DFT results

At the hybrid DFT (HSE06) level, LaGaPoO6 (P-31c) shows a calculated energy gap of 3.43 eV. At the hybrid DFT (HSE06) level, microcline (KAlSi3O8) shows a calculated energy gap of 6.87 eV. According to hybrid DFT (HSE06), MgMn3I8 (R-3m, #166) has a calculated energy gap of 3.39 eV. According to hybrid DFT (HSE06), beta-Na2ThF6 has a calculated energy gap of 9.07 eV. According to hybrid DFT (HSE06), Rb3YPu2O9 (P3m1, #156) has a calculated energy gap of 2.46 eV. At the hybrid DFT (HSE06) level, CoSb2O3Br2 (P-1, #2) shows a calculated energy gap of 3.50 eV. At the hybrid DFT (HSE06) level, LiAg2AsSe4 (I-4, #82) shows a calculated energy gap of 1.33 eV. At the r²SCAN+U+rVV10 level, Ni(UO2)2(AsO4)2·12H2O (P-1, #2) shows a calculated energy gap of 2.40 eV. According to hybrid DFT (HSE06), Cs2LiScSb2 (Ibam, #72) has a calculated energy gap of 1.54 eV. At the DFT (r2SCAN) level, Y5Rh2Cu (I4/mcm) shows a calculated energy gap of 0.00 eV. At the hybrid DFT (HSE06) level, ScSb3Te6 (R-3m) shows a calculated energy gap of 0.98 eV. According to hybrid DFT (HSE06), KBOC (R3m, #160) has a calculated energy gap of 6.93 eV. At the hybrid DFT (HSE06) level, Ba2ReO5(OH) (Cm, #8) shows a calculated energy gap of 3.91 eV. According to hybrid DFT (HSE06), BaY3F11 (Pmma, #51) has a calculated energy gap of 7.74 eV. At the DFT (r2SCAN) level, Sr3Al2MoO9 (P-3m1, #164) shows a calculated energy gap of 1.68 eV. At the DFT (r2SCAN) level, ordered IrSn0.25Si0.75 (Pm, #6) shows a calculated energy gap of 0.00 eV. According to hybrid DFT (HSE06), Ce2AsBr2 (P-3m1, #164) has a calculated energy gap of 0.00 eV. At the hybrid DFT (HSE06) level, MgMn2GaO6 (P1, #1) shows a calculated energy gap of 1.14 eV. At the hybrid DFT (HSE06) level, Th2PuO6 (P-3m1) shows a calculated energy gap of 3.05 eV. At the DFT (r2SCAN) level, Rh2ZrSn (Pmmn) shows a calculated energy gap of 0.00 eV. According to DFT (r2SCAN), CoNiSi (Pnma) has a calculated energy gap of 0.00 eV. According to r²SCAN+rVV10, InCl2F (Immm, #71) has a calculated energy gap of 3.98 eV. According to r²SCAN+rVV10, BaCuSe2 (P4/nmm) has a calculated energy gap of 0.00 eV. According to hybrid DFT (HSE06), KAuTe3 (C2/c, #15) has a calculated energy gap of 1.13 eV.